With DFT (PBEsol), we obtain for Sr₂NiTaO₆ (Fm3̄m, No. 225) a stiffness matrix element C44 of 92.63 GPa, a largest single-site spin moment (m_max) of 0.801 μ_B, a Poisson's ratio (Hill) of 0.302, a polycrystalline longitudinal elastic wave velocity v_l of 6.285 km/s, a transverse elastic wave velocity in the polycrystal of 3.347 km/s and a Debye temperature derived from elastic moduli of 488.3 K.
Calculations on Ba₃AsClBr₂ (P4/mmm, No. 123) with PET-OMat-S (machine-learned potential) yield a stiffness matrix element C44 of 10.16 GPa, a Poisson's ratio (Hill) of 0.246, a polycrystalline longitudinal elastic wave velocity v_l of 3.434 km/s, a transverse elastic wave velocity in the polycrystal of 1.993 km/s and a Debye temperature derived from elastic moduli of 190.5 K.
With PET-OMat-S (machine-learned potential), we obtain for TaNbPt₃ (P4mm, No. 99) a stiffness matrix element C44 of 99.01 GPa and a Poisson's ratio (Hill) of 0.354.
Calculations on In6NP4As (P3m1) with BEEF-vdW yield a stiffness matrix element C44 of 25.29 GPa, a Poisson's ratio (Hill) of 0.295, an empirically predicted hardness H_V of 4.171 GPa, a polycrystalline longitudinal elastic wave velocity v_l of 4.407 km/s, a transverse elastic wave velocity in the polycrystal of 2.377 km/s and a Debye temperature derived from elastic moduli of 268.3 K.